First-principles data

baddeleyite-type hafnium oxide, pair made of a Lu substitutional on Hf and F at an interstitial site (Lu<sub>Hf</sub>–F<sub>i</sub>) / HSE06 (remark: Lu_Hf–F_i(0) can rearrange into a lower defect; the host may rearrange around Lu_Hf–F_i(0); Lu_Hf–F_i can rearrange into a lower defect) / total magnetic moment in charge state 0: 0 μB